Computed values

Task: estimate the PBE result for Pd2SrGe2(100) surface (space group I4/mmm) (film thickness 8.7 Å).
Answer: work function 3.8 eV

Task: estimate the PBEsol result for a (100)-oriented slab of osmium diantimonide (~9 Å thick, outermost Sb replaced by P).
Answer: work function 5.0 eV

Q: What does r2SCAN give for LiHg3(0001) surface (space group P63/mmc) (film thickness 9.6 Å)?
A: The work function is 3.8 eV.

Task: estimate the PBE result for NbZr2N3(10-10) surface (space group P-3m1) (film thickness 8.4 Å).
Answer: work function 3.7 eV

Q: What does MS2 give for a (11-20)-oriented slab of AlCaSi (film thickness ~10 Å, plane indexed on the ordered lattice, Cd replacing the outermost Ca atoms)?
A: The work function is 4.8 eV.

Q: What does PBEsol give for the (110) surface of AuCu2Al (space group Pmmm) (8.8 Å film)?
A: The work function is 4.9 eV.

Q: What does r²SCAN+D4+SOC give for Hg2Na(10-11) surface (space group P6/mmm) (film thickness 10.7 Å)?
A: The work function is 3.4 eV.

Task: estimate the rev-vdW-DF2 result for Al2Li3(10-11) surface (space group R-3m) (film thickness 11.1 Å).
Answer: work function 3.4 eV

Q: What does r2SCAN give for dhcp aluminum(0001) surface (film thickness 6.9 Å)?
A: The work function is 4.0 eV.
Measurements on Al (Fm-3m) find a work function of 4.2 eV (approximate).

Q: What does LDA give for IrRu(110) surface (space group P4/mmm) (film thickness 3.8 Å)?
A: The work function is 5.3 eV.

Q: What does PBEsol give for NbTiZrN3(010) surface (space group Imm2) (film thickness 6.6 Å)?
A: The work function is 2.7 eV.

Q: What does PBEsol give for Ni2CoSi6(100) surface (space group Immm) (film thickness 5.7 Å)?
A: The work function is 4.9 eV.